Calculated properties

compound  symmetry  case  theory  remark  result
trigonal Ni₂Al₃  P3̄m1, #164  Be_Ni  r²SCAN  not checked against measurements  defect formation energy of dissolved Be, chemical potentials fixed by bulk Be and bulk Ni 1.33 eV
hexagonal MoC  P6̄m2, #187  Zr_Mo, chemical potentials bounded by the elemental phases or spontaneous vacancy formation, competing compounds not considered  PBEsol on r2SCAN geometries  not checked against measurements  dissolution energy of Zr from bulk Zr (Mo-rich) 0.90 eV; dissolution energy of Zr from bulk Zr (C-rich) 0.45 eV